Calculated properties

anatase TiO2 with 2 Al for Ti and 1 O vacancy in 12 formula units, one quasi-random cell, stress-free, space group P1 | DD-PBE0 on r2SCAN+rVV10 geometries (remark: not checked against measurements) | calculated energy band gap: 4.34 eV
polar orthorhombic (Pca21) Hf0.5Zr0.5O2 with Ce on 6.25% of the cation sites, +3% biaxially strained (111) film, disorder represented by a single Hf15Zr15Ce2O64 SQS, concerted polarization flip, polar and spacer layers exchanging roles | HSE06 on r2SCAN+rVV10 geometries | calculated energy band gap (at the transition state): 4.08 eV
tetragonal (P42/nmc) Hf0.5Zr0.5O2 with Lu on 6.25% of the cation sites and compensating vacancies on 1.56% of the O sites, clamped to the polar phase's (111) plane at 0% biaxial strain, in its own lowest orientation, one quasi-random Hf15Zr15Lu2O63 cell | PBEsol (remark: not checked against measurements) | calculated energy band gap (counting any defect levels): 4.01 eV
rutile TiO2 with 2 Er for Ti and 1 O vacancy in 16 formula units, lowest arrangement found, stress-free, space group P1 | r2SCAN+rVV10 (remark: not checked against measurements; the rutile cell can't hold a distortion that may lower it; 4f levels left out) | calculated energy band gap: 2.50 eV
gadolinium- and scandium-doped Pca2_1 HfO2 with the two dopants on 3.12% and 3.12% of the cation sites respectively and 1.56% of the O sites vacant for charge compensation, fully relaxed, single Hf30GdScO63 SQS | r2SCAN+rVV10 (remark: not checked against measurements; 4f levels left out) | calculated energy band gap (counting any defect levels): 3.90 eV
anatase TiO2:Ga,Li (1 Ga replacing Ti, 1 interstitial Li, 8-formula-unit cell), most stable arrangement identified, P222 cell fully relaxed at 0 GPa | DD-PBE0 on r2SCAN+rVV10 geometries (remark: not checked against measurements) | calculated energy band gap: 3.48 eV
ZrO2 (polar orthorhombic, Pca2_1) with Sc on 6.25% of cation sites and O-site vacancies of which 1.56% of O sites are compensating and 1.56% uncompensated, mechanically free, single SQS configuration Zr30Sc2O62, uniform polarization flip, spacer layers turn polar and polar layers turn into spacers | HSE06 on r2SCAN+rVV10 geometries | calculated energy band gap (at the transition state): 2.06 eV
wurtzite AlN co-doped with Li (16.7% of cation sites) and V (16.7% of cation sites), fully relaxed, single Al32Li8V8N48 SQS | HSE06 (remark: this method missed its lab check; only r2SCAN+rVV10 found the lowest electronic state) | calculated energy band gap (counting any defect levels): 0.66 eV
sphalerite-type ZnO with Mg occupying 75% of the cation sublattice, fully relaxed, single Mg36Zn12O48 SQS | PBEsol (remark: the same calculation in HSE06 missed its lab check) | calculated energy band gap (counting any defect levels): 2.43 eV
Be-doped wurtzite ZnO with Be on 25% of cation sites, (0001)-oriented film at -2% biaxial strain, single Zn36Be12O48 special quasirandom structure | r2SCAN (remark: the same calculation in HSE06 missed its lab check) | calculated energy band gap (counting any defect levels): 2.11 eV
Y-doped wurtzite Al0.75Sc0.25N with Y on 8.33% of cation sites, (0001) layer under equibiaxial strain of -3%, one Al32Sc12Y4N48 special quasi-random cell, domain-wall-free polarity inversion through the h-BN-like layered structure | HSE06 on r2SCAN+rVV10 geometries | calculated energy band gap (at the transition state): 2.88 eV
h-BN-like AlN with 25% Sc substitution on the cation sublattice, layers constrained to be planar, Al36Sc12N48 SQS supercell, one configuration, coherent with wurtzite (0001) at -2% biaxial strain | LDA (remark: the same calculation in HSE06 missed its lab check) | calculated energy band gap (counting any defect levels): 1.55 eV
polar Pca2₁ phase of HfO2 with 6.25 cat.% Ba and 6.25 cat.% Mo, fully relaxed, single Hf28Ba2Mo2O64 SQS | PBEsol (remark: not checked against measurements) | calculated energy band gap (counting any defect levels): 1.76 eV
B-doped wurtzite Al0.75Sc0.25N with B on 8.33% of cation sites, (0001) layer under equibiaxial strain of 0%, one Al32Sc12B4N48 special quasi-random cell, domain-wall-free polarity inversion through the h-BN-like layered structure | HSE06 on r2SCAN+rVV10 geometries | calculated energy band gap (at the transition state): 2.98 eV
antipolar orthorhombic (Pbca) HfO2 co-doped with 3.12 cat.% Y and 3.12 cat.% Nb, fully relaxed, single Hf30YNbO64 SQS | HSE06 on r2SCAN+rVV10 geometries (remark: not checked against measurements) | calculated energy band gap (counting any defect levels): 4.74 eV
TiO2 (rutile, 16 f.u.) with Be-for-Ti substitution (×1) and interstitial Be (×1), lowest-energy arrangement identified, zero stress, space group C2/m | r2SCAN+rVV10 (remark: not checked against measurements; the rutile cell is partly reconstructed; the rutile cell can't hold a distortion that may lower it) | calculated energy band gap: 2.31 eV
yttrium-doped ZrO2, monoclinic P21/c polymorph, 6.25% cation-site substitution, 1.56% of O sites vacant as compensation, film constrained in plane to the (001) net of the polar phase, biaxially strained by +2%, own lowest-energy orientation, alloy modeled by one Zr30Y2O63 SQS | HSE06 on r2SCAN+rVV10 geometries (remark: not checked against measurements) | calculated energy band gap (counting any defect levels): 5.10 eV
Ca-doped tetragonal (P42/nmc) HfO2 with Ca on 6.25% of cation sites and compensating vacancies on 3.12% of O sites, film constrained in plane to the (001) net of the polar phase, biaxially strained by 0%, own lowest-energy orientation, alloy modeled by one Hf30Ca2O62 SQS | PBEsol (remark: not checked against measurements; the tetragonal cell is distorted, and is tetragonal only on average) | calculated energy band gap (counting any defect levels): 4.11 eV
Mg-doped wurtzite ZnO with Mg on 50% of cation sites, (0001)-oriented film at 0% biaxial strain, single Zn24Mg24O48 special quasirandom structure | PBEsol (remark: the same calculation in HSE06 missed its lab check) | calculated energy band gap (counting any defect levels): 1.86 eV
a parallel bilayer of CdI2-type ZnCl2 on H-MoTe2 in AbA BcA stacking, sites lettered from the bottom, anions in capitals, strained to a common lattice | rev-vdW-DF2 (remark: not checked against measurements) | calculated energy band gap: 1.13 eV
Mg-Ti co-doped h-BN-like AlN (4.17% Mg, 4.17% Ti of cation sites), constrained to be planar, fully relaxed, single Al44Mg2Ti2N48 SQS | r2SCAN (remark: the same calculation in HSE06 missed its lab check) | calculated energy band gap (counting any defect levels): 2.10 eV
Ge-doped polar orthorhombic (Pca2_1) Hf0.5Zr0.5O2 with Ge on 3.12% of the cation sites and uncompensated vacancies on 3.12% of the O sites, fully relaxed, single Zr16Hf15GeO62 SQS | HSE06 (remark: not checked against measurements) | calculated energy band gap (counting any defect levels): 2.74 eV
PrScO3 (Pnma) | HSE06 on r2SCAN+rVV10 geometries (remark: 4f levels left out) | calculated energy band gap: 6.09 eV; vs experiment: band gap = 4.74 eV
tetragonal polymorph of HfO2 (P42/nmc) with 12.5% of its cation sites taken by Y and 12.5% by Ta, fully relaxed, single Hf24Y4Ta4O64 SQS | HSE06 (remark: not checked against measurements; the tetragonal cell is distorted, and is tetragonal only on average) | calculated energy band gap (counting any defect levels): 5.43 eV